Simulation summary

Calculations on the orthorhombic AlB2P3 (110) surface (space group #36) (15.5 Å thick) with PBE yield a mean distance to the nearest neighbour of 2.030 Å, a distance between the film's outermost nuclei of 13.81 Å and a shortest distance between two atoms of 1.896 Å.
Calculations on monoclinic NbWSe2S2 (space group #6) with LDA (remark: doubtful: it includes the strain energy of another functional's geometry) yield an energy of mixing from NbWS4 and NbWSe4 in the Pm structure of 2.533 meV/atom.
Calculations on Co3NiSiGe (space group Pm) with PBEsol yield a calculated band gap of 0.0 eV.
Calculations on an atomically thin sheet of monoclinic BiSbSeTe2 (space group #6) (layer count 2) with LDA yield a calculated smallest direct gap of 0.473 eV.
Calculations on the rhombohedral Si2CGe (11-20) surface (space group #160) (10.0 Å thick) with PBE+rVV10L (remark: doubtful: it includes the strain energy of another functional's geometry) yield a surface energy of 0.5 J/m2.
With HSE06@PBE, we obtain for monoclinic ordered CaI1.5Br0.5 (space group #12) a calculated band gap of 4.8 eV.
Calculations on the cubic PdSbTe (001) surface (space group #198) (13.3 Å thick) with PBE yield a surface energy of 0.4 J/m2.
With rev-vdW-DF2, we obtain for an atomically thin sheet of monoclinic NbMoSe4 (space group #8) (layer count 2) a calculated band gap of 0.0 eV.